First-principles data

## O-site vacancy in 3:1 In:Ga amorphous oxide (cation atomic ratio), sample #7, 180 atoms
r2SCAN results
remark: a learned potential made the glass; not checked against measurements; the RPA puts such levels lower in energy
transition level below conduction band (+2/0, between each charge's most stable site): -0.85 eV

## the reaction CH2CHC* → CHCHC* + H* on Si-terminated IrSi(011) (axes b < a < c)
harmonic transition-state theory on r2SCAN+rVV10//rev-vdW-DF2 results
remark: the same calculation in rev-vdW-DF2 missed its lab check on barriers
log10 of the forward rate constant in s⁻¹ (200 °C): 6.0
log10 of the forward rate constant in s⁻¹ (300 °C): 7.2
log10 of the forward rate constant in s⁻¹ (400 °C): 8.1
log10 of the backward rate constant in s⁻¹ (300 °C, per site at unit coverages): 7.0